Simulation summary

acidic Hf–O hydrolysis (cluster: Hf(OH)3-OHf(OH)3, model for: HfO2, etchant: aq. H3O⁺), 6 further explicit waters, etchant at 1 mol/L, hydrolysis
functional: r2SCAN-D4/SMD//B3LYP-D4
remark: this method missed its lab check; the change with temperature is unreliable; the metal has fewer neighbors than in many solids, so may react far more easily than its film; the metal may hold too few waters; ωB97M-V's barriers on metals are below measured ones; forms with a further bridge, which can be much lower, were left out
common logarithm of the transition-state theory (TST) rate per bond per second in 1 molar etchant at 80 °C: 4.2
common logarithm of the transition-state theory (TST) rate per bond per second in 1 molar etchant at 160 °C: 5.8

low-density a-InGaZnO4 model with ρ = 5.53 g·cm⁻³, O atom (bonded to 1 In, 1 Ga and 1 Zn; 3.35 Å from the defect) at an O vacancy (charge +2; the missing O was bonded to 1 In, 1 Ga and 2 Zn; nearest metals Zn at 1.5 Å, Ga at 2.3 Å, In at 2.4 Å, Ga at 3.2 Å and Zn at 3.3 Å)
functional: HSE06 on r2SCAN geometries
remark: such values missed their lab check; a learned potential made the glass
electric quadrupole coupling constant C_Q of the O-17 nucleus: 4.38 MHz

the aqueous cleavage of the Sn-O bond of Sn(OH)3-OSn(OH)3 (a cluster model of SnO2) by F⁻, 4 further explicit waters, etchant at 1 mol/L, a path on which the metal first binds the new group
functional: ωB97M-V/SMD//B3LYP-D4
remark: this method missed its lab check; includes the metal's uptake of water; the metal may hold too few waters; forms with a further bridge, which can be much lower, were left out
relative Gibbs energy of the pre-reactive complex (25 °C, separated reactants as zero): -97.1 kJ/mol
Gibbs free energy of the first transition state (Sn-F bond formation) relative to the separated reactants at 25 °C: -67.8 kJ/mol
intermediate free energy referenced to the free reactants (bond not yet broken, entering group other than water bonded to the metal, 25 °C): -137.2 kJ/mol
ΔG of TS2 vs. separated reactants (Sn–O cleavage, 25 °C): -81.4 kJ/mol
G(product complex) − G(separated reactants) at 25 °C: -112.4 kJ/mol

gas-phase abstraction from In(CH3)3 by atomic fluorine to form In(CH2)(CH3)2 and HF
functional: CCSD(T)//ωB97X-D3(BJ)
remark: the same calculation in ωB97M-V missed its lab check on activation energies; the saddle lies below the separated products; its basis overbinds saddles with such heavy atoms, so the barrier is probably too low
activation enthalpy at 298 K relative to the separated reactants on the doublet surface: -163.0 kJ/mol